DFT results

PBEsol run on Ni9Al2Ge (P4/mmm), neutral Al-on-Ni antisite (site 2 of 4), 48-atom cell finished: density of electronic states g(E) within roughly 0.4 eV on either side of the Fermi level = 0.872 states/eV per atom, total spin moment per cell = 0.002 Bohr magnetons, largest single-site spin moment (m_max) = 0.000 Bohr magnetons
HSE06 run on ordered LiBr0.5I0.5 (I-42d), (110) facet, 10.7 Å thick film finished: calculated energy gap = 5.57 eV
OFR2 run on Ru4Pt (P6_3/mmc), Au replacing Pt, 16.7% Au-doped finished: density of electronic states g(E) within roughly 0.4 eV on either side of the Fermi level = 0.948 states/eV per atom
optPBE-vdW run on HfTi2V2N5 (I4/mmm) finished: calculated energy gap = 0.00 eV
mBEEF run on Ag2ZnSiS4 (Pmn21), B substituting for Si, 1 in 4 (remark: doubtful: it includes the strain energy of another functional's geometry) finished: ΔE_sub = 1.92 eV
PBEsol run on G-phase MnAl12, Co replacing Al, 8.33% Co-doped finished: density of electronic states g(E) within roughly 0.4 eV on either side of the Fermi level = 0.499 states/eV per atom
HISS run on Zr4NiCu (I422), (100) facet, 9.8 Å thick film finished: density of electronic states g(E) within roughly 0.2 eV on either side of the Fermi level = 0.893 states/eV per atom
PBEsol run on Ir4Al (I4/m), (100) facet, 9.0 Å thick film finished: E_surf = 3.35 J m⁻²
GW (G0W0@r²SCAN) run on orthorhombic beryllium silicon nitride (Pna2_1), Au replacing Be, 1 of 8 replaced finished: calculated largest energy gap near the Fermi level = 3.627 eV, calculated highest occupied to lowest unoccupied eigenvalue gap = 1.708 eV
r2SCAN run on Ca3Zn (Pnma), (010) facet, 5.0 Å thick film finished: density of electronic states g(E) within roughly 0.2 eV on either side of the Fermi level = 0.977 states/eV per atom
LAK run on ordered Ta0.5Nb0.5B (P4/mmm) finished: density of electronic states g(E) within roughly 0.4 eV on either side of the Fermi level = 0.184 states/eV per atom
r2SCAN run on ZrTeSe4 (P2/m) (remark: doubtful) finished: directional harmonic mean hole mass ⟨1/mh*⟩⁻¹ = 0.166 m_e
MS0 run on Sc3Cd2InO8 (Cm) finished: calculated largest energy gap near the Fermi level = 2.169 eV, calculated highest occupied to lowest unoccupied eigenvalue gap = 2.169 eV
PBEsol+D3 run on ordered In0.6Ga0.4P0.8Sb0.2 (R3m), (11-20) facet, 8.2 Å thick film finished: electron affinity (EA) = 3.85 eV
WC run on SrCuRhSb2 (P4/nmm) finished: enthalpy of formation = -0.57 eV atom⁻¹
HSE06 run on CaIrO3-type sodium trifluorozincate, neutral F vacancy (site 2 of 2), 30-atom cell, chemical potentials of the pure elements (remark: doubtful: it includes the strain energy of another functional's geometry) finished: defect formation enthalpy ΔHf = 5.71 eV